- carbon at the asymmetric Σ75 (3 -4 0)/(2 -11 10) grain boundary with 52.2° misorientation in body-centered cubic tungsten, minimum-energy arrangement found, solute density 2.66 atoms nm⁻²: r2SCAN (remark: not checked against measurements) Ē_seg per solute atom from the most stable bulk W site, negative if bound -2.68 eV